{"compound": "amorphous In-Ga oxide (In:Ga = 1:5)", "system": "Ga atom (neighbours O at 1.88, 1.88, 1.89 and 1.90 Å; nearest metal Ga at 2.97 Å; 3.92 Å from the defect) at an O vacancy (charge +2; the missing O was bonded to 3 Ga; nearest metals Ga at 1.9 Å, Ga at 1.9 Å, Ga at 2.0 Å, Ga at 3.5 Å and Ga at 3.6 Å)", "method": "LAK on r²SCAN geometries", "remark": "such values missed their lab check; a learned potential made the glass", "nuclear quadrupole coupling constant C_Q of ⁷¹Ga [MHz]": 19.6, "electric field gradient asymmetry parameter": 0.74}
{"compound": "amorphous In-Ga-Zn oxide (In:Ga:Zn = 1:4:1)", "system": "Ga atom (bonded to 4 O; 3.74 Å from the defect) at an O vacancy holding one H (charge -1; as H on metal; the missing O was bonded to 1 In and 3 Ga; nearest metals Ga at 1.8 Å, Ga at 2.0 Å, In at 2.5 Å, Ga at 2.5 Å and Ga at 3.1 Å)", "method": "DFT (r2SCAN)", "remark": "such values missed their lab check; a learned potential made the glass; metals trap two of the electrons, and in HSE06 such forms are almost never as stable as charge +1", "nuclear quadrupole coupling constant C_Q of ⁷¹Ga [MHz]": 23.3, "electric field gradient asymmetry parameter": 0.54}
{"compound": "a-GaZnO (Ga:Zn = 5:1)", "system": "Ga atom (bonded to 5 O; to 4 O without the defect; 3.93 Å from the defect) at an O vacancy (charge +2; the missing O was bonded to 3 Ga; nearest metals Ga at 1.8 Å, Ga at 1.9 Å, Ga at 2.6 Å, Ga at 3.2 Å and Ga at 3.3 Å)", "method": "DFT (r2SCAN)", "remark": "such values missed their lab check; a learned potential made the glass; includes a lasting rearrangement of the glass", "nuclear quadrupole coupling constant C_Q of ⁷¹Ga [MHz]": 25.3, "electric field gradient asymmetry parameter": 0.39}
{"compound": "amorphous In-Ga oxide (In:Ga = 1:2)", "system": "Ga atom (bonded to 5 O at 1.87 to 2.12 Å) (the lower in coupling of 2 such), defect-free, quenched sample 3", "method": "DFT (r2SCAN)", "remark": "such values missed their lab check; a learned potential made the glass", "nuclear quadrupole coupling constant C_Q of ⁷¹Ga [MHz]": -14.4, "electric field gradient asymmetry parameter": 0.30}
{"compound": "a-GaZnO (Ga:Zn = 2:1)", "system": "Ga atom (bonded to 4 O; to 5 O without the defect; 2.18 Å from the defect) at an O vacancy holding one H (charge +1; as H on metal; the missing O was bonded to 2 Ga and 2 Zn; nearest metals Ga at 1.7 Å, Ga at 2.2 Å, Zn at 2.5 Å, Zn at 2.5 Å and Zn at 2.9 Å)", "method": "HSE06 on r²SCAN geometries", "remark": "such values missed their lab check; a learned potential made the glass", "nuclear quadrupole coupling constant C_Q of ⁷¹Ga [MHz]": 31.9}
{"compound": "amorphous indium gallium zinc oxide with an atomic ratio of In:Ga:Zn = 2:3:1", "system": "Ga atom (bonded to 4 O; 2.47 Å from the defect) at an O vacancy holding one H (charge +1; as H on metal; the missing O was bonded to 1 In and 2 Ga; nearest metals Ga at 1.8 Å, In at 2.2 Å, Ga at 2.5 Å, Ga at 3.4 Å and Ga at 3.8 Å)", "method": "LAK on r²SCAN geometries", "remark": "such values missed their lab check; a learned potential made the glass", "nuclear quadrupole coupling constant C_Q of ⁷¹Ga [MHz]": 29.3}
{"compound": "a-InGaO (In:Ga = 1:1)", "system": "Ga atom (bonded to 4 O; 3.60 Å from the defect) at an O vacancy with one H 2.1 Å away (charge -1; as H on metal; the missing O was bonded to 3 Ga; the metals nearest to the vacant site are Ga at 1.7 Å, In at 1.7 Å, Ga at 2.7 Å, Ga at 3.3 Å and Ga at 3.4 Å)", "method": "LAK on r²SCAN geometries", "remark": "such values missed their lab check; a learned potential made the glass; metals trap two of the electrons, and in HSE06 such forms are almost never as stable as charge +1; includes a lasting rearrangement of the glass", "nuclear quadrupole coupling constant C_Q of ⁷¹Ga [MHz]": 14.1}
{"compound": "amorphous Ga2O3", "system": "Ga atom (bonded to 4 O; 3.80 Å from the defect) at an O vacancy (charge 0; the missing O was bonded to 3 Ga; nearest metals Ga at 1.4 Å, Ga at 1.5 Å, Ga at 2.3 Å, Ga at 3.3 Å and Ga at 3.3 Å)", "method": "HSE06 on r²SCAN geometries", "remark": "such values missed their lab check; a learned potential made the glass", "nuclear quadrupole coupling constant C_Q of ⁷¹Ga [MHz]": -18.3}
{"compound": "amorphous In-Ga-Zn oxide (In:Ga:Zn = 3:2:1)", "system": "Ga atom (bonded to 4 O; 2.85 Å from the defect) at interstitial H (charge +1; as a hydroxyl; nearest metals Zn at 2.4 Å, In at 2.5 Å, Zn at 2.5 Å, Ga at 2.6 Å and Zn at 2.7 Å)", "method": "DFT (r2SCAN)", "remark": "such values missed their lab check; a learned potential made the glass", "nuclear quadrupole coupling constant C_Q of ⁷¹Ga [MHz]": 10.8, "electric field gradient asymmetry parameter": 0.80}
{"compound": "a-InGaO (In:Ga = 2:1)", "system": "Ga atom (bonded to 4 O; 3.65 Å from the defect) at interstitial H (charge +1; as a hydroxyl; nearest metals In at 2.6 Å, Ga at 2.6 Å, In at 2.7 Å, In at 2.8 Å and In at 3.5 Å)", "method": "LAK on r²SCAN geometries", "remark": "such values missed their lab check; a learned potential made the glass", "nuclear quadrupole coupling constant C_Q of ⁷¹Ga [MHz]": -17.0}